a free-standing (100) film of 6 cation layers cut from polar orthorhombic (Pca21) HfO2, polar axis c, 1×2 cell, bare, doped with 1 La for Hf and 1 F for O per 51 Å² cell, dopants in the second cation layer | r2SCAN on r2SCAN+rVV10 geometries (remark: the same calculation in r2SCAN+rVV10 missed its lab check) | segregation energy from the film's middle (negative if favorable): -0.290 eV per La
ordered Hf0.5Zr0.5O2 [No. 7], O vacancy complexed with a W dopant on a Hf site (V_O–W_Hf), polar orthorhombic phase, Hf and Zr in alternate (001) planes, charge -1, spin 1/2, on the O site with 1 Hf and 2 Zr at a mean 2.11 Å, about C1 symmetry, nucleus: Zr with 6 O at 2.15 to 2.40 Å and 1 W at 2.81 Å, 2.81 Å from the atom with the most spin | r2SCAN on HSE06 geometries (remark: hardly checked against measurements for such a metal; this charge is never the stable one; the ground state is unsure; the isotropic part is numerically unsure by about 3 MHz; the isotropic part lacks core polarization; in a test radical the isotropic part was over 25% off the all-electron value) | isotropic ⁹¹Zr hyperfine coupling a: 18.0 MHz
amorphous indium gallium oxide with an atomic In:Ga ratio of 1:1, O atom (bonded to 2 In and 2 Ga; 2.99 Å from the defect) at an O vacancy with one H 3.0 Å away (charge +1; as H on metal; the missing O was bonded to 2 In and 2 Ga; the metals nearest to the vacant site are In at 2.2 Å, Ga at 2.4 Å, Ga at 2.4 Å, In at 2.8 Å and Ga at 3.4 Å) | LAK on r2SCAN geometries (remark: such values missed their lab check; a learned potential made the glass) | quadrupole coupling C_Q of ¹⁷O: 3.56 MHz
reaction SiH3CH3* → CH3* + SiH3* on Co/Si-terminated CoSi(100) precovered with 6.8 CH3 per nm², in-plane cell area 1.17 nm² | optB88-vdW//rev-vdW-DF2 (remark: the same calculation in rev-vdW-DF2 missed its lab check on clean surfaces' barriers; the layer rearranges into a higher form than its reference, and a lower one may exist) | activation barrier from the adsorbed reactant: 1.41 eV | reverse activation barrier from the separately adsorbed products: 0.85 eV | energy of the transition state relative to the gas-phase reactant: 0.96 eV
ZrO2(-111) (monoclinic, hydroxylated, bridging OH at 4.5 nm⁻²), C atom (bonded to 3 H and O; one of 4 alike) of intact adsorbed Hf(OMe)4, at a coverage of 0.75/nm² | HSE06 ΔSCF on r2SCAN+rVV10 geometries (remark: not checked against measurements; a bond of the surface opens) | core-level C 1s binding-energy shift (relative to C bonded to 3 H and O in gaseous Hf(OMe)4): -0.72 eV
ligand-exchange pathway from RhCl(CO)2 + GeH4 to RhH(CO)2 + GeH3Cl in the gas phase | r2SCAN-D4//ωB97X-D3(BJ) (remark: not checked against measurements) | reaction enthalpy at 298 K: 30.9 kJ/mol
hydrogen-passivated germanium (001) surface with 2×1 periodicity, reaction Si3H8(g) + H* → Si2H5* + SiH4(g) (exchange with a surface group; the molecule's Si atom gives one of its own H atoms to the leaving group, and takes the surface's) at a surface Ge atom, A = 2.56 nm² per surface cell | transition-state theory on r2SCAN+rVV10 (remark: not checked against measurements) | log10 of the rate of crossing the barrier in s⁻¹ (from the gas at 1 Torr, per free site, 300 °C): -11.2 | log10 of the rate of crossing the barrier in s⁻¹ (from the gas at 1 Torr, per free site, 400 °C): -9.2 | log10 of the rate of crossing the barrier in s⁻¹ (from the gas at 1 Torr, per free site, 500 °C): -7.8 | log10 of the rate constant of crossing the barrier in s⁻¹ (from the adsorbed state, 300 °C): -2.7 | log10 of the rate constant of crossing the barrier in s⁻¹ (from the adsorbed state, 400 °C): -0.4 | log10 of the rate constant of crossing the barrier in s⁻¹ (from the adsorbed state, 500 °C): 1.4
acid hydrolysis of the Ga–O bond in the Ga2O3 cluster model Ga(OH)2(H2O)-OGa(OH)2(H2O) by aqueous H3O⁺, 3 extra explicit H2O, [etchant] = 1 M, hydrolysis pathway | LC-ωPBE-D3(BJ)/SMD//B3LYP-D4 (remark: this method missed its lab check; the metal has fewer neighbors than in many solids, so may react far more easily than its film; the metal may hold too few waters; ωB97M-V's barriers on metals are below measured ones; forms with a further bridge, which can be much lower, were left out) | Gibbs energy barrier at 25 °C (largest rise from the reactants or any minimum reached first): 36.0 kJ/mol | log10 of the Eyring rate per bond in s⁻¹ (25 °C, 1 mol/L of etchant): 6.5
zinc-blende boron nitride, Co dopant on a B site (Co_B), neutral defect with 2 unpaired electrons | DFT (PBEsol) (remark: rough, as its electronic state depends on the k-points; the force constants are rough; sensitive to a small gap between the defect's levels) | stretching force constant between Co and N (the 4 nearest N): 20.9 eV/Å²
amorphous gallium zinc oxide with an atomic Ga:Zn ratio of 5:1, Ga atom (bonded to 5 O at 1.85 to 2.01 Å), pristine structure from quench run 8 | LAK on r2SCAN geometries (remark: such values missed their lab check; a learned potential made the glass) | quadrupole coupling C_Q of ⁷¹Ga: 6.5 MHz
aqueous F⁻-assisted H2O2 oxidation of the Si-Si bond of SiH(SiH3)F-SiH3, a cluster model for silicon, stepwise oxidation by 1 molar preassociated etchant with 3 added explicit waters | r2SCAN-D4/SMD//B3LYP-D4 (remark: this method missed its lab check) | Gibbs energy of the reactant complex relative to the separated reactants (25 °C): 14.5 kJ/mol | Gibbs energy of the intermediate relative to the separated reactants (adduct, 25 °C): 13.9 kJ/mol | Gibbs energy of the second transition state relative to the separated reactants (Si-O forms, Si-Si breaks, O-O breaks and 3 H transfers, 25 °C): 12.6 kJ/mol | Gibbs energy of the product complex relative to the separated reactants (25 °C): -519.4 kJ/mol
orthorhombic Hf0.5Zr0.5O2(100) film on an amorphous SiO2 substrate, Si atom (bonded to 3 O at 1.60 to 1.68 Å and 1 Si at 2.34 Å; 3.3 Å from the defect's centre; 1.2 Å into the amorphous SiO2 from the interface) at an O vacancy with added Cl (charge -1; 0.1 Å into the amorphous SiO2 from the interface) in a stack | HSE06 hybrid DFT (remark: one small model of the interface; the alloy is an ordered stand-in; includes a wider rearrangement of the stack; atoms move off their sites) | intrinsic-atomic-orbital (IAO) charge of Si (ground state): 1.34 e
TiO2-terminated (001) surface of tetragonal SrTiO3, bare before adsorbing 0.8 HF per nm², surface area of 1.21 nm² per cell | HSE06//r2SCAN+rVV10 | highest occupied level of the slab's upper half (relative to vacuum): -6.84 eV | lowest unoccupied level of the slab's upper half (relative to vacuum): -3.74 eV
ruthenium(IV) oxide [No. 136], F at an interstitial site (F_i), other low-energy configuration (not the ground-state site), F next to 2 Ru and 4 O, O host atoms pushed off lattice sites, d = 1.19 Å to nearest ideal O site | r2SCAN meta-GGA (remark: not checked against measurements; run without spin, though r2SCAN would give the crystal moments) | relative energy (above r2SCAN's most stable site, which has F next to 3 Ru and 4 O, host O displaced off the lattice sites; without zero-point energy): 0.04 eV
substitutional hydrogen on an oxygen site, H_O, in amorphous indium tin zinc oxide (In:Sn:Zn = 4:1:1), site mean | HSE06 (relaxed in HSE06) (remark: a learned potential made the glass; not checked against measurements; the RPA puts such levels lower in energy; some of its traps are shallow in r2SCAN, and may ionise in a larger cell; leaves out sites that trap nothing; at some sites another trap is over 1 eV lower) | transition level below conduction band (+1/-1): -1.04 eV
polar orthorhombic (Pca21) ZrO2 with Mg on 6.25% of the cation sites and Mo on 6.25% of the cation sites, stress-free, one quasi-random Zr28Mg2Mo2O64 cell, uniform polarization reversal through the tetragonal structure | HSE06 on r2SCAN+rVV10 geometries | calculated band gap (at the transition state): 3.43 eV
non-crystalline In–Ga–Zn oxide with [In]:[Ga]:[Zn] = 1:4:1, Ga atom (neighbours O at 1.83, 1.88 and 1.88 Å; H at 1.58 Å; nearest metal Zn at 2.99 Å; 1.58 Å from the defect) at interstitial H (charge -1; as H on metal; nearest metals Ga at 1.6 Å, Ga at 2.1 Å, In at 3.1 Å, Ga at 3.3 Å and Ga at 3.4 Å) | LAK on r2SCAN geometries (remark: such values missed their lab check; a learned potential made the glass; usually not the lowest form at this charge; includes a lasting rearrangement of the glass) | quadrupole coupling C_Q of ⁷¹Ga: 20.7 MHz | field-gradient asymmetry η: 0.20
(La, Sc)-codoped ZrO2 in the antipolar Pbca structure (3.12% and 3.12% cation substitution, respectively, with compensating vacancies at 1.56% of O sites), unstressed, disorder represented by a single Zr30LaScO63 quasirandom cell | DFT-LDA (remark: not checked against measurements) | energy relative to the polar Pca21 phase: -11.8 meV per formula unit
the reaction W(C6H6)2(g) + 3 N2H4(g) → W(s) + C6H6(g) + 6 HCN(g) + 6 H2(g) | rev-vdW-DF2 (remark: this method missed its lab check, putting depositions too far uphill) | electronic reaction energy: 4.72 eV | reaction free energy with each gas at 1 bar (200 °C): -3.20 eV | reaction free energy with each gas at 1 bar (300 °C): -4.50 eV | reaction free energy with each gas at 1 bar (400 °C): -5.81 eV
amorphous Ga-Zn oxide (Ga:Zn = 2:1), O atom (bonded to 3 Ga; 3.94 Å from the defect) at interstitial H (charge -1; as a hydroxyl; nearest metals Zn at 2.3 Å, Ga at 2.5 Å, Ga at 3.1 Å, Zn at 3.4 Å and Ga at 3.4 Å) | r2SCAN meta-GGA (remark: such values missed their lab check; a learned potential made the glass; metals trap two of the electrons) | quadrupole coupling C_Q of ¹⁷O: 3.79 MHz | field-gradient asymmetry η: 0.54
4H-silicon carbide, Au at an interstitial site (Au_i), 4H polytype, charge +2, spin 1/2, about Cs symmetry, nucleus: C with 3 Si at 1.82 to 1.83 Å and 1 Au at 2.04 Å, 3.63 Å from the atom with the most spin | HSE06 hybrid DFT | isotropic ¹³C hyperfine coupling a: 3.70 MHz | axial ¹³C hyperfine coupling b (A∥ = a + 2b): 9.13 MHz | net spin on the atom (in its Voronoi cell): 0.090 electrons | net s spin on the atom (in its PAW sphere): 0.002 electrons | net p spin on the atom (in its PAW sphere): 0.048 electrons
substitutional Ge at the Ga dangling-bond site (three N neighbours) near the interface between SiO2 and the polar faces of Al0.25Ga0.75N, within Al0.25Ga0.75N at 0.5 Å from interface 1, formed by SiO2 and the metal-polar (0001) surface of Al0.25Ga0.75N | HSE06 hybrid DFT (remark: one site in one model) | net spin moment (charge state -2): 0.00 μB | length of the Ge atom's shortest bond, to N (charge state -2): 1.972 Å | intrinsic atomic orbital (IAO) charge of the Ge atom (charge state -2): 0.67 e
second transition state in the aqueous cleavage of the Si-O bond of SiF3-OSi(CH3)3 (a cluster model of a silylated oxide or low-k film) by water, 3 further explicit waters, in pure water, associative path; at this point: H transfer | B3LYP-D4/C-PCM | Si-O distance (bond to the leaving group): 1.633 Å | magnitude of the imaginary frequency: 333 cm-1
hydroxyl-terminated monoclinic HfO2 (-111) (terminal OH: 2.3 nm⁻², bridging OH: 2.3 nm⁻², H2O: 2.3 nm⁻²), C atom (in C6H19HfN3; bonded to 3 H and N; C-N 1.47 Å; one of 2 alike) of reacted Hf(NMe2)4 (split into C6H19HfN3 (with H from the slab, on Hf and O) and C2H7N (with H from the slab, with no bond to the surface)), at a coverage of 0.76/nm² | PBEsol ΔSCF on r2SCAN+rVV10 geometries (remark: not checked against measurements; other products may be lower) | core-level C 1s binding-energy shift (relative to C bonded to 3 H and N in gaseous Hf(NMe2)4, a mean over 8 such atoms): 0.30 eV
low quartz (silica), Na at an interstitial site complexed with an Al dopant on a Si site (Na_i–Al_Si), charge +1, spin 1/2, about C1 symmetry, nucleus: Si with 4 O at 1.59 to 1.68 Å, 1.68 Å from the atom with the most spin | r2SCAN on HSE06 geometries (remark: HSE06, which gave the structure, may spread the hole too far; the isotropic part lacks core polarization) | isotropic ²⁹Si hyperfine coupling a: 24.1 MHz | axial ²⁹Si hyperfine coupling b (A∥ = a + 2b): -0.43 MHz
the transition state of the gas-phase abstraction Pt(CH3)3Cp + NH2 → Pt(CH2)(CH3)2Cp + NH3, doublet path | ωB97X-D3(BJ) | magnitude of the imaginary frequency: 1719 cm-1 | total Hirshfeld charge on the first reactant's atoms: 0.09 e | net spin population on the first reactant's atoms: 0.46
decomposition of surface-bound CH3CH2OH to surface-bound CH2CH2OH and H on Mo(110) with 3.6 coadsorbed PF3 per nm², in-plane cell area 1.12 nm² | harmonic transition-state theory on r2SCAN+rVV10//rev-vdW-DF2 (remark: the same calculation in rev-vdW-DF2 missed its lab check on clean surfaces' barriers) | log10 of the forward rate constant in s⁻¹ (200 °C): 7.9 | log10 of the forward rate constant in s⁻¹ (300 °C): 8.7 | log10 of the forward rate constant in s⁻¹ (400 °C): 9.2 | log10 of the backward rate constant in s⁻¹ (300 °C, per site at unit coverages): 2.2
fragmentation of vapor-phase TaCl3(OH) on electron capture into a structurally rearranged TaCl2(OH)⁻ ion and a neutral chlorine atom | ωB97M-V//ωB97X-D3(BJ) (remark: not checked against measurements) | thermochemical threshold energy at 0 K: 3.33 eV
zinc-blende SiC (3C, F-43m) with 3.12% Ti substitution on the C sublattice (1.5×10²¹ dopants/cm³), periodically repeated neutral impurity with 3m point symmetry, at the pure host's r2SCAN lattice constants, SOC not included | LAK on r2SCAN geometries (remark: not checked against measurements) | shift on doping of the lowest level into which the valence band edge splits: -0.232 eV | spectral weight of the lowest level into which the valence band edge splits: 76 % | shift on doping of the second-lowest level into which the valence band edge splits: 1.079 eV | spectral weight of the second-lowest level into which the valence band edge splits: 12 %
aluminum antimonide [No. 216], substitutional Sb on the Al site at the Al-core 90° Shockley partial, Burgers vector 1/6⟨112⟩, line along ⟨110⟩, glide plane (111), core structure: glide set, with the double-period reconstruction, one defect per 17.5 Å of line | r2SCAN meta-GGA (remark: this method missed its lab check in Si; includes the potential of a charged line, which depends on the cell) | binding energy to the dislocation (positive if they attract, charge +1): 1.37 eV | binding energy to the dislocation (positive if they attract, charge +2): 1.73 eV
Mg diffusion along the Σ5(210)[001] STGB in fcc Al | DFT (PBEsol) (remark: the same calculation in r2SCAN missed its lab check) | energy of the substitutional Mg above the most stable state of Mg there: 0.00 eV | energy of the pair of substitutional Mg and a vacancy on Al sites above the most stable state of Mg there: 0.16 eV | energy of the Mg interstitial or interstitialcy above the most stable state of Mg there: 0.16 eV
aqueous conversion of [Hf(C6H5O3)(OH)(H2O)4]²⁺ (pentagonal bipyramidal, singlet, ligand bound by 1 carbonyl O and 1 phenolic O) to [Hf(C6H5O3)(OH)(H2O)5]²⁺ (dodecahedral, singlet, ligand bound by 1 carbonyl O and 1 phenolic O), balanced by liquid water; ligand, in any protonation state: maltolate | PBE0-D3(BJ)/SMD//B3LYP-D4 with no outer waters (remark: not checked against measurements) | standard Gibbs energy change at 25 °C: 23.3 kJ/mol